With HSE, we obtain for holes trapped by the film itself in amorphous SiO₂ (remark: this method missed its lab check; a learned potential made the glass; HSE06 spreads holes too much in silica) a σ[ε_vert(+2→+1) − E_VBM] over sites of 1.02 eV. Calculations on an osmium atom occupying a silicon site in amorphous SiN₁.₃₃₃ with HSE (remark: this method missed its lab check in oxides; a learned potential made the glass) yield a σ[ε_vert(+2→+1) − E_VBM] over sites of 0.38 eV, a σ[ε_vert(+1→0) − E_VBM] over sites of 0.41 eV, a σ[ε_vert(0→+1) − E_VBM] over sites of 0.35 eV, a σ[ε_vert(0→-1) − E_VBM] over sites of 0.40 eV, a σ[ε_vert(-1→0) − E_VBM] over sites of 0.63 eV and a σ[ε_vert(-2→-1) − E_VBM] over sites of 0.51 eV. Calculations on Pd on Hf's site in amorphous HfO2 with HSE (remark: this method missed its lab check; a learned potential made the glass; often inside a band) yield a σ[ε_vert(-3→-4) − E_VBM] over sites of 0.63 eV. Calculations on a carbon atom occupying an oxygen site in amorphous GeO₂ with HSE (remark: this method missed its lab check; a learned potential made the glass; only 2 of 6 sites gave a value) yield a σ[ε_vert(+2→+1) − E_VBM] over sites of 0.16 eV and a σ[ε_vert(0→+1) − E_VBM] over sites of 1.20 eV. With HSE, we obtain for a chromium atom occupying a magnesium site in amorphous Al₂MgO₄ (remark: this method missed its lab check; a learned potential made the glass) a σ[ε_vert(+3→+2) − E_VBM] over sites of 1.08 eV, a σ[ε_vert(+2→+1) − E_VBM] over sites of 0.58 eV, a σ[ε_vert(+1→0) − E_VBM] over sites of 0.67 eV, a σ[ε_vert(0→+1) − E_VBM] over sites of 0.52 eV and a σ[ε_vert(-1→0) − E_VBM] over sites of 0.18 eV. Calculations on silver at an interstitial site in amorphous SrTiO₃ with HSE (remark: this method missed its lab check; a learned potential made the glass; only 3 of 6 sites gave a value) yield a σ[ε_vert(+3→+2) − E_VBM] over sites of 0.34 eV. With HSE, we obtain for interstitial Ag in amorphous La2Si2O7 (remark: this method missed its lab check; a learned potential made the glass) a σ[ε_vert(+2→+1) − E_VBM] over sites of 0.17 eV, a σ[ε_vert(0→+1) − E_VBM] over sites of 0.39 eV, a σ[ε_vert(0→-1) − E_VBM] over sites of 0.29 eV and a σ[ε_vert(-1→0) − E_VBM] over sites of 0.63 eV. Calculations on Ta on Y's site in amorphous Y2O3 with HSE (remark: this method missed its lab check; a learned potential made the glass) yield a σ[ε_vert(0→+1) − E_VBM] over sites of 0.25 eV. With HSE, we obtain for chlorine at an interstitial site in amorphous Zr₂Al₂O₇ (remark: this method missed its lab check; a learned potential made the glass; only 2 of 6 sites gave a value) a σ[ε_vert(0→+1) − E_VBM] over sites of 0.02 eV. With HSE, we obtain for Se on Al's site in amorphous LaAlO3 (remark: this method missed its lab check; a learned potential made the glass) a σ[ε_vert(0→+1) − E_VBM] over sites of 0.31 eV. With HSE, we obtain for a chlorine atom occupying a nitrogen site in amorphous Si₄N₂O₅ (remark: this method missed its lab check in oxides; a learned potential made the glass; HSE06 spreads holes too much in silica; only 2 of 6 sites gave a value) a σ[ε_vert(+1→+2) − E_VBM] over sites of 0.34 eV and a σ[ε_vert(+1→0) − E_VBM] over sites of 0.53 eV. With HSE, we obtain for a cobalt atom occupying a niobium site in amorphous Nb₂O₅ (remark: this method missed its lab check; a learned potential made the glass) a σ[ε_vert(-2→-3) − E_VBM] over sites of 0.35 eV and a σ[ε_vert(-3→-2) − E_VBM] over sites of 0.27 eV.